DFT results

amorphous SiO2/largely crystalline HfO2 with an oxide layer of 50% P and 50% U
functional: r²SCAN
remark: a learned potential made the glass
Vth shift: -0.467 V
additional thickness: 4.075 angstrom
excess energy per cation over the crystalline oxide: -0.340 eV